With DFT-r2SCAN, we obtain for the Hf-Pd-Pt compound Hf3PdPt12 (P4/mmm) an interband part of Im ε(ω) at a photon energy of 0.5 eV of 54, an interband part of Im ε(ω) at a photon energy of 0.75 eV of 35, an interband part of Im ε(ω) at a photon energy of 1 eV of 32, an interband part of Im ε(ω) at a photon energy of 1.25 eV of 28, an interband part of Im ε(ω) at a photon energy of 1.5 eV of 26 and an interband part of Im ε(ω) at a photon energy of 2 eV of 35.

Calculations on Ca2YSe3 (P-3m1) with r2SCAN+rVV10 yield an interband part of Im ε(ω) at a photon energy of 3 eV of 0.53 and an interband part of Im ε(ω) at a photon energy of 5 eV of 6.3.

With DFT-r2SCAN, we obtain for Ce5Fe2B6 (cerium iron boride) (R-3m) an interband part of Im ε(ω) at a photon energy of 3 eV of 19 and an interband part of Im ε(ω) at a photon energy of 5 eV of 7.8.

Calculations on Y2CoAgC (P4/mmm) with DFT-r2SCAN yield an interband part of Im ε(ω) at a photon energy of 3 eV of 9.9 and an interband part of Im ε(ω) at a photon energy of 5 eV of 4.8.

Calculations on Ba2AgGa (R3m) with r2SCAN+rVV10 yield an interband part of Im ε(ω) at a photon energy of 0.5 eV of 49, an interband part of Im ε(ω) at a photon energy of 0.75 eV of 31, an interband part of Im ε(ω) at a photon energy of 1 eV of 31, an interband part of Im ε(ω) at a photon energy of 1.25 eV of 26, an interband part of Im ε(ω) at a photon energy of 1.5 eV of 19 and an interband part of Im ε(ω) at a photon energy of 2 eV of 9.1.

Calculations on LaMgAu4Al2 (R-3m) with DFT-r2SCAN yield an interband part of Im ε(ω) at a photon energy of 0.5 eV of 80, an interband part of Im ε(ω) at a photon energy of 0.75 eV of 61, an interband part of Im ε(ω) at a photon energy of 1 eV of 46, an interband part of Im ε(ω) at a photon energy of 1.25 eV of 30, an interband part of Im ε(ω) at a photon energy of 1.5 eV of 18 and an interband part of Im ε(ω) at a photon energy of 2 eV of 14.

Calculations on the Ca-Sc-Zr-Ir compound CaScZrIr2 (I-4m2) with DFT-r2SCAN yield an interband part of Im ε(ω) at a photon energy of 3 eV of 10 and an interband part of Im ε(ω) at a photon energy of 5 eV of 11.

With DFT-r2SCAN, we obtain for Al2SiO (I-42d) an interband part of Im ε(ω) at a photon energy of 3 eV of 14 and an interband part of Im ε(ω) at a photon energy of 5 eV of 9.1.

With DFT-r2SCAN, we obtain for YMg2Cu2 (P21/m) an interband part of Im ε(ω) at a photon energy of 0.5 eV of 80, an interband part of Im ε(ω) at a photon energy of 0.75 eV of 43, an interband part of Im ε(ω) at a photon energy of 1 eV of 28, an interband part of Im ε(ω) at a photon energy of 1.25 eV of 22, an interband part of Im ε(ω) at a photon energy of 1.5 eV of 22 and an interband part of Im ε(ω) at a photon energy of 2 eV of 16.

With DFT-r2SCAN, we obtain for the Y-Sc-Pd-Zn compound YScPdZn (P4mm) an interband part of Im ε(ω) at a photon energy of 3 eV of 7.7 and an interband part of Im ε(ω) at a photon energy of 5 eV of 9.3.

With DFT-r2SCAN, we obtain for YZr2Ir3 (P4/mmm) an interband part of Im ε(ω) at a photon energy of 3 eV of 13 and an interband part of Im ε(ω) at a photon energy of 5 eV of 12.

Calculations on Y2NiGe (yttrium nickel germanide) (P21/m) with DFT-r2SCAN yield an interband part of Im ε(ω) at a photon energy of 3 eV of 9.5 and an interband part of Im ε(ω) at a photon energy of 5 eV of 9.1.